{"compound": "Li2Ba3B12Se3", "space_group": "P-4m2", "method": "r2SCAN meta-GGA", "calculated density [g/cm^3]": 4.35, "energy above the convex hull of competing phases [meV per atom]": 55, "atomization energy per atom [eV/atom]": 5.37}
{"compound": "SrPbTi2O6", "space_group": "I4mm", "method": "r2SCAN meta-GGA", "calculated density [g/cm^3]": 6.56, "energy above the convex hull of competing phases [meV per atom]": 8, "atomization energy per atom [eV/atom]": 6.08}
{"compound": "Co2 P2 Sc1", "space_group": "I4/mmm, #139", "method": "r2SCAN meta-GGA", "calculated density [g/cm^3]": 5.90, "energy above the convex hull of competing phases [meV per atom]": 10, "atomization energy per atom [eV/atom]": 5.02, "N(E_F) [per eV per atom]": 0.33}
{"compound": "Li8 N27 Ti18", "space_group": "P-31m, #162", "method": "r2SCAN meta-GGA", "calculated density [g/cm^3]": 4.13, "energy above the convex hull of competing phases [meV per atom]": 63, "atomization energy per atom [eV/atom]": 5.83, "N(E_F) [per eV per atom]": 0.15}